First-principles data

formula & case & theory & remark & electron affinity (EA) [eV] \\
\hline
MoSeTe & 2D slab, 180°-twisted bilayer, Te-on-Mo stacking & rev-vdW-DF2 & doubtful & 5.08 \\